Re on Mo's site in amorphous Mo2C, mean over sites / PBEsol on r2SCAN geometries (remark: not checked against measurements; a learned potential made the glass; sites were chosen for an easy hop of the host's atom) / binding energy with an adjacent molybdenum vacancy, positive when binding is favorable: 0.03 eV / jump barrier into an adjacent molybdenum vacancy: 1.14 eV / ΔEa vs Mo self-diffusion, vacancy hop (barrier difference − binding): 0.31 eV